Calculated properties

[r²SCAN+rVV10] Si(111) with one H on each top Si atom, etch step (*Si)3SiH + HF(g) + HF(g) → (*Si)3SiF + HF(g) + H2(g) (HF replacing H, with a second HF as the proton's relay), cell area 1.15 nm² (remark: not checked against measurements): joint adsorption energy of both molecules prior to reaction, with negative values for bound states = -0.51 eV, ΔE_r from isolated reactants to desorbed products = -1.02 eV, ΔE_rxn (separated reactants → adsorbed products, before desorption) = -1.35 eV, total desorption energy of both gaseous products = 0.32 eV
[r²SCAN+rVV10] α-cristobalite SiO2(101) with 4.9 F per nm², etch step (*O)3SiF + HF(g) + HF(g) → (*O)2SiF2 + *OH + HF(g) (HF breaking the Si-O back bond, with a second HF as the proton's relay), 1.63 nm² cell (remark: not checked against measurements): simultaneous adsorption energy of both reactant molecules (below zero when bound) = -0.74 eV, relative energy of the separated products (separated reactants = 0) = 0.03 eV, ΔE on going from isolated reactants to isolated products at the preferred site among those tested = -0.40 eV, ΔE (separated reactants → adsorbed products) = -0.33 eV